Y4AlSbS9 [Aea2] | DFT (r2SCAN) | density-of-states mass of conduction electrons: 4.2 m0 | effective density of states for electrons at T = 300 K: 2.2e+20 per cm³ | energy separation between the two lowest conduction bands: 0.00 eV | hole effective mass: 4.3 m0 | hole density-of-states effective mass: 7.3 m0 | effective density of states in the valence band at 300 K: 5e+20 per cm³